Within r2SCAN+rVV10, a shorted capacitor of wurtzite Al0.67Sc0.33N (0001) between Ti-ended TiN(111) electrodes (8 cation planes thick, ordered alloy with zigzag chains of the rarer cation, rock-salt TiN strained to fit the film, abrupt single-domain model, with 1/3 H added for each outermost cation at its top interface, polarized toward the top interface, planes counted from the interface that the polarization points away from) (remark: not checked against measurements; the electrode is strained by up to 5.6%) is found to have a plane-resolved DOS at E = EF in cation plane no. 1 of 0.057 per eV per cation, a plane-resolved DOS at E = EF in cation plane no. 2 of 0.0069 per eV per cation, a plane-resolved DOS at E = EF in cation plane no. 3 of 0.00074 per eV per cation, a plane-resolved DOS at E = EF in cation plane no. 4 of 0.00010 per eV per cation, a plane-resolved DOS at E = EF in cation plane no. 5 of 9.8e-05 per eV per cation and a plane-resolved DOS at E = EF in cation plane no. 6 of 0.00071 per eV per cation.